Computed values

At the MACE-MPA-0 (machine-learned potential) level, SrRuCoAs2 (space group I-4m2) shows a G_VRH of 33.44 GPa, a VRH-averaged elastic modulus E of 87.80 GPa, a stiffness matrix element C11 of 149.9 GPa, a stiffness matrix element C12 of 56.29 GPa, a stiffness matrix element C13 of 59.62 GPa and a stiffness matrix element C33 of 82.98 GPa.
According to PET-OMAD-S (machine-learned potential), GaAlAsSb (space group P3m1) has a G_VRH of 29.68 GPa, a VRH-averaged elastic modulus E of 75.45 GPa, a stiffness matrix element C11 of 95.77 GPa, a stiffness matrix element C12 of 38.14 GPa, a stiffness matrix element C13 of 27.59 GPa and a stiffness matrix element C33 of 116.8 GPa.
At the PET-OMAD-S (machine-learned potential) level, Hf2ZrTaSi2 (space group Fmm2) shows a G_VRH of 89.88 GPa, a VRH-averaged elastic modulus E of 222.1 GPa, a Poisson's ratio νH in the Hill approximation of 0.235, a longitudinal sound velocity vl (polycrystalline) of 4.923 km s⁻¹, a vt (polycrystal) of 2.896 km s⁻¹ and an elastic-constant Debye temperature TD of 366.7 K.
According to EAM (force field), Mg2CoAl3 (space group P6_3/mmc) has a G_VRH of 28.65 GPa, a VRH-averaged elastic modulus E of 77.43 GPa, a stiffness matrix element C11 of 122.0 GPa, a stiffness matrix element C12 of 64.57 GPa, a stiffness matrix element C13 of 71.05 GPa and a stiffness matrix element C33 of 124.1 GPa.
At the MACE-MPA-0 (machine-learned potential) level, BaSr2NiSi2O8 (space group P-3m1) shows a G_VRH of 54.33 GPa, a VRH-averaged elastic modulus E of 138.9 GPa, a stiffness matrix element C11 of 176.2 GPa, a stiffness matrix element C12 of 77.48 GPa, a stiffness matrix element C13 of 51.44 GPa and a stiffness matrix element C33 of 227.9 GPa.
According to SevenNet-0 (machine-learned potential), Ag2CdGeS3Se (space group Cm) has a G_VRH of 10.75 GPa, a VRH-averaged elastic modulus E of 30.03 GPa, a Poisson's ratio νH in the Hill approximation of 0.397, a longitudinal sound velocity vl (polycrystalline) of 3.596 km s⁻¹, a vt (polycrystal) of 1.488 km s⁻¹ and an elastic-constant Debye temperature TD of 172.3 K.
At the DFT (PBEsol) level, Cd2Pb2SeS3 (space group C2) shows a G_VRH of 27.57 GPa, a VRH-averaged elastic modulus E of 72.15 GPa, a Poisson's ratio νH in the Hill approximation of 0.308, a longitudinal sound velocity vl (polycrystalline) of 3.696 km s⁻¹ and a vt (polycrystal) of 1.946 km s⁻¹.
At the PET-OMat-S (machine-learned potential) level, HgIn2SeTe3 (space group P1) shows a G_VRH of 11.97 GPa, a VRH-averaged elastic modulus E of 30.27 GPa, a Poisson's ratio νH in the Hill approximation of 0.264, a longitudinal sound velocity vl (polycrystalline) of 2.513 km s⁻¹, a vt (polycrystal) of 1.423 km s⁻¹ and an elastic-constant Debye temperature TD of 143.0 K.
At the PET-OMAD-S (machine-learned potential) level, LiRhIn2 (space group Fm-3m) shows a G_VRH of 37.94 GPa, a VRH-averaged elastic modulus E of 100.8 GPa, a stiffness matrix element C11 of 118.5 GPa, a stiffness matrix element C12 of 87.44 GPa, a stiffness matrix element C44 of 67.98 GPa and a Poisson's ratio νH in the Hill approximation of 0.328.
According to DFT (PBEsol), Ba2SrBi2 (space group P-3m1) has a G_VRH of 11.26 GPa, a VRH-averaged elastic modulus E of 29.61 GPa, a stiffness matrix element C11 of 43.45 GPa, a stiffness matrix element C12 of 24.05 GPa, a stiffness matrix element C13 of 16.29 GPa and a stiffness matrix element C33 of 41.33 GPa.
At the MACE-MPA-0 (machine-learned potential) level, PtAgCu6 (space group P4/mmm) shows a G_VRH of 50.14 GPa, a VRH-averaged elastic modulus E of 133.8 GPa, a stiffness matrix element C11 of 169.8 GPa, a stiffness matrix element C12 of 111.9 GPa, a stiffness matrix element C13 of 118.8 GPa and a stiffness matrix element C33 of 171.1 GPa.
According to PET-MAD-S 1.6 (machine-learned potential), LuInV2O8 (space group I-4m2) (remark: doubtful: the cell is unstable against strain in DFT) has a G_VRH of 38.44 GPa, a VRH-averaged elastic modulus E of 106.4 GPa, a Poisson's ratio νH in the Hill approximation of 0.384, a longitudinal sound velocity vl (polycrystalline) of 5.938 km s⁻¹, a vt (polycrystal) of 2.582 km s⁻¹ and an elastic-constant Debye temperature TD of 374.4 K.
At the MACE-MPA-0 (machine-learned potential) level, Sc6Ga2O (space group Fm-3m) shows a G_VRH of 47.34 GPa, a VRH-averaged elastic modulus E of 118.0 GPa, a stiffness matrix element C11 of 123.8 GPa, a stiffness matrix element C12 of 54.65 GPa, a stiffness matrix element C44 of 58.45 GPa and a Poisson's ratio νH in the Hill approximation of 0.247.
At the PET-MAD-S 1.6 (machine-learned potential) level, In3BAs3Sb (space group Pm) shows a G_VRH of 25.19 GPa, a VRH-averaged elastic modulus E of 65.89 GPa, a Poisson's ratio νH in the Hill approximation of 0.308, an empirical Vickers hardness estimate of 3.804 GPa, a longitudinal sound velocity vl (polycrystalline) of 3.999 km s⁻¹ and a vt (polycrystal) of 2.108 km s⁻¹.
At the PET-OMat-S (machine-learned potential) level, CdNi2AuN (space group P4/mmm) shows a G_VRH of 29.12 GPa, a VRH-averaged elastic modulus E of 81.69 GPa, a stiffness matrix element C11 of 229.3 GPa, a stiffness matrix element C12 of 171.6 GPa, a stiffness matrix element C13 of 91.89 GPa and a stiffness matrix element C33 of 156.1 GPa.
According to PET-OMat-S (machine-learned potential), Cd2GaPN4 (space group Pmn2_1) has a G_VRH of 69.18 GPa, a VRH-averaged elastic modulus E of 178.8 GPa, a Poisson's ratio νH in the Hill approximation of 0.292, a longitudinal sound velocity vl (polycrystalline) of 6.159 km s⁻¹, a vt (polycrystal) of 3.336 km s⁻¹ and an elastic-constant Debye temperature TD of 474.5 K.
At the DFT (LDA) level, BeAg2TiS4 (space group I-42m) shows a G_VRH of 13.76 GPa, a VRH-averaged elastic modulus E of 39.16 GPa, a stiffness matrix element C11 of 102.6 GPa, a stiffness matrix element C12 of 79.80 GPa and a stiffness matrix element C13 of 74.76 GPa.
At the PET-MAD-S 1.6 (machine-learned potential) level, Zr2SiGe (space group Pmn21) shows a G_VRH of 77.51 GPa, a VRH-averaged elastic modulus E of 192.0 GPa, a highest Gamma-point phonon wavenumber of the calculated cell of 328.3 cm-1, a ΔH_mix relative to ZrSi (Pnma) and ZrGe (Pnma) of 12.04 meV atom⁻¹, a Poisson's ratio νH in the Hill approximation of 0.239 and a longitudinal sound velocity vl (polycrystalline) of 5.921 km s⁻¹.
According to MACE-MPA-0 (machine-learned potential), SrGa5 (space group P6/mmm) has a G_VRH of 10.24 GPa, a VRH-averaged elastic modulus E of 28.23 GPa, a stiffness matrix element C11 of 73.32 GPa, a stiffness matrix element C12 of 50.02 GPa, a stiffness matrix element C13 of 15.31 GPa and a stiffness matrix element C33 of 55.42 GPa.
At the PET-MAD-S 1.6 (machine-learned potential) level, ScPt2Ga (space group I4/mmm) shows a G_VRH of 43.88 GPa, a VRH-averaged elastic modulus E of 119.8 GPa, a stiffness matrix element C11 of 179.3 GPa, a stiffness matrix element C12 of 130.3 GPa, a stiffness matrix element C13 of 127.6 GPa and a stiffness matrix element C33 of 212.4 GPa.
According to PET-MAD-S 1.6+D3(BJ) (machine-learned potential), P2Te3 (space group C2/m) has a G_VRH of 18.90 GPa, a VRH-averaged elastic modulus E of 45.08 GPa, a highest Gamma-point phonon wavenumber of the calculated cell of 301.9 cm-1 and a Poisson's ratio νH in the Hill approximation of 0.193.
According to PET-MAD-S 1.6 (machine-learned potential), SrHfIr2Al (space group I-4m2) has a G_VRH of 45.26 GPa, a VRH-averaged elastic modulus E of 119.7 GPa, a stiffness matrix element C11 of 157.9 GPa, a stiffness matrix element C12 of 89.94 GPa, a stiffness matrix element C13 of 83.63 GPa and a stiffness matrix element C33 of 178.4 GPa.
According to PET-OMat-S (machine-learned potential), Ca3In6BiSb2 (space group C2/m) has a G_VRH of 13.65 GPa, a VRH-averaged elastic modulus E of 36.51 GPa, a highest Gamma-point phonon wavenumber of the calculated cell of 169.9 cm-1, a ΔH_mix relative to CaIn2Bi (P4/mmm) and CaIn2Sb (P4/mmm) of -0.366 meV atom⁻¹, a Poisson's ratio νH in the Hill approximation of 0.337 and a longitudinal sound velocity vl (polycrystalline) of 2.989 km s⁻¹.
At the PET-OMAD-S (machine-learned potential) level, CdAlSbSe (space group R3m) shows a G_VRH of 20.67 GPa, a VRH-averaged elastic modulus E of 54.49 GPa, a stiffness matrix element C11 of 82.01 GPa, a stiffness matrix element C12 of 34.94 GPa, a stiffness matrix element C13 of 31.46 GPa and a stiffness matrix element C33 of 89.70 GPa.
According to SevenNet-0+D3(BJ) (machine-learned potential), BaAl2SnO6 (space group P-3m1) (remark: doubtful: the cell is unstable against strain in DFT) has a G_VRH of 44.62 GPa, a VRH-averaged elastic modulus E of 120.8 GPa, a stiffness matrix element C11 of 151.7 GPa, a stiffness matrix element C12 of 99.48 GPa, a stiffness matrix element C13 of 137.7 GPa and a stiffness matrix element C33 of 298.7 GPa.
At the DFT (PBEsol) level, InGa2AlSb4 (space group R3m) shows a G_VRH of 26.52 GPa, a VRH-averaged elastic modulus E of 67.42 GPa, a stiffness matrix element C11 of 87.51 GPa, a stiffness matrix element C12 of 31.25 GPa, a stiffness matrix element C13 of 26.81 GPa and a stiffness matrix element C33 of 96.61 GPa.
According to SevenNet-l3i5 (machine-learned potential), LaAg2Al2 (space group I4/mmm) has a G_VRH of 19.55 GPa, a VRH-averaged elastic modulus E of 53.72 GPa, a stiffness matrix element C11 of 87.04 GPa, a stiffness matrix element C12 of 55.21 GPa, a stiffness matrix element C13 of 66.64 GPa and a stiffness matrix element C33 of 93.38 GPa.
According to PET-OMat-S (machine-learned potential), Ag4CaP2 (space group R-3m) has a G_VRH of 20.62 GPa, a VRH-averaged elastic modulus E of 56.27 GPa, a stiffness matrix element C11 of 119.9 GPa, a stiffness matrix element C12 of 75.72 GPa, a stiffness matrix element C13 of 40.91 GPa and a stiffness matrix element C33 of 87.67 GPa.
According to PET-OMat-S+D3(BJ) (machine-learned potential), Mg3InAlS6 (space group R3m) has a G_VRH of 14.84 GPa, a VRH-averaged elastic modulus E of 41.10 GPa, a stiffness matrix element C11 of 79.88 GPa, a stiffness matrix element C12 of 49.50 GPa, a stiffness matrix element C13 of 44.61 GPa and a stiffness matrix element C33 of 98.58 GPa.
At the DFT (LDA) level, Rb2SrCdAs2 (space group P-4m2) shows a G_VRH of 11.84 GPa, a VRH-averaged elastic modulus E of 31.07 GPa, a stiffness matrix element C11 of 52.25 GPa, a stiffness matrix element C12 of 17.10 GPa and a stiffness matrix element C13 of 16.81 GPa.
According to PET-OMAD-S (machine-learned potential), Au2AgSn2 (space group P-3m1) has a G_VRH of 8.68 GPa, a VRH-averaged elastic modulus E of 25.11 GPa, a stiffness matrix element C11 of 102.1 GPa, a stiffness matrix element C12 of 86.48 GPa, a stiffness matrix element C13 of 53.44 GPa and a stiffness matrix element C33 of 116.2 GPa.
According to DFT (r2SCAN), InAl5N6 (space group P31m) has a G_VRH of 117.6 GPa, a VRH-averaged elastic modulus E of 294.9 GPa, a stiffness matrix element C11 of 371.0 GPa, a stiffness matrix element C12 of 132.2 GPa and a stiffness matrix element C13 of 104.2 GPa.